Simulation summary

[ωB97M-V/SMD//B3LYP-D4 with no outer waters] aqueous [Ti(C4H4O6)(H2O)4]⁺, octahedral, doublet, ligand bound by 1 alcohol O and 1 carboxyl O, protonated at alcohol O and carboxyl O; ligand, in any protonation state: L-tartrate: Wiberg index of the Ti–O_alc bond to the ligand = 0.88, Wiberg bond index (WBI) for Ti–O(carboxyl) = 0.41, WBI_min(Ti–OH2) = 0.30, Ti–H₂O Wiberg bond order (highest value) = 0.36